Computed values

Q: What does DFT-r2SCAN give for Ni interstitial at the Si-core 90° basal Shockley partial dislocation in hexagonal silicon carbide (space group P6$_{3}$mc) (4H polytype, Burgers vector 1/3⟨1-100⟩, line along ⟨11-20⟩, glide plane (0001), core structure: glide set, with the single-period reconstruction, one defect per 12.3 Å of line) (remark: this method missed its lab check in Si; the clean core has a lower form, which was corrected for)?
A: The defect–dislocation interaction energy, attraction counted as positive, Fermi energy 0.51 eV above the valence band edge is 2.35 eV and the defect–dislocation interaction energy, attraction counted as positive, Fermi energy 2.07 eV above the valence band edge is 2.02 eV.

Q: What does dielectric-dependent r2SCAN hybrid on r2SCAN geometries give for Ni on In's site at the P core of the Lomer edge dislocation in InP (space group F-43m) (Burgers vector 1/2⟨110⟩, line along ⟨110⟩, glide plane (001), core structure: 5/7 ring, one defect per 16.7 Å of line) (remark: the same calculation in r2SCAN missed its lab check in Si; includes the potential of a charged line, which depends on the cell; the crystal between the cell's cores is strongly sheared)?
A: The binding energy to the dislocation in charge state -1 (positive = attractive) is 0.83 eV.

Q: What does DFT-r2SCAN give for interstitial N at the perfect screw dislocation in cubic germanium (space group Fd$\bar{3}$m) (Burgers vector 1/2⟨110⟩, line along ⟨110⟩, core structure: glide set, reconstructed with a double period, one defect per 16.1 Å of line) (remark: this method missed its lab check in Si; the clean dislocation would itself be charged)?
A: The binding energy to the dislocation in charge state -1 (positive = attractive) is 1.96 eV.

Q: What does DFT-r2SCAN give for W_Si at the perfect screw dislocation in cubic silicon (space group Fd$\bar{3}$m) (Burgers vector 1/2⟨110⟩, line along ⟨110⟩, core structure: glide set, reconstructed with a double period, one defect per 15.4 Å of line) (remark: this method missed its lab check)?
A: The defect–dislocation interaction energy, attraction counted as positive, Fermi energy 0.21 eV above the valence band edge is 0.97 eV and the defect–dislocation interaction energy, attraction counted as positive, Fermi energy 0.57 eV above the valence band edge is 0.97 eV.